At the PBEsol+DMFT level, a Sb_Fe center in perovskite SrFeO₃ (1 out of 7) shows a largest lasting magnetic moment of any d shell in the paramagnetic regime of 3.878 μ_B and a maximum short-time (τ = 0) d-shell moment of 4.022 μ_B.
According to PBEsol+DMFT, a Hg_Zn center in Sr₂RuZnO₆ (C2/m) (1 out of 4) has a largest lasting magnetic moment of any d shell in the paramagnetic regime of 1.663 μ_B and a maximum short-time (τ = 0) d-shell moment of 2.226 μ_B.
According to PBEsol+DMFT, rock-salt TiN (Fm-3m) has a largest lasting magnetic moment of any d shell in the paramagnetic regime of 0.089 μ_B and a maximum short-time (τ = 0) d-shell moment of 1.426 μ_B.
At the PBEsol+DMFT level, a neutral Ti-on-Pt antisite (site 1 of 4) in TiPt9Pd2 (P4/mmm) (24-atom cell) shows a largest lasting magnetic moment of any d shell in the paramagnetic regime of 0.196 μ_B and a maximum short-time (τ = 0) d-shell moment of 1.586 μ_B.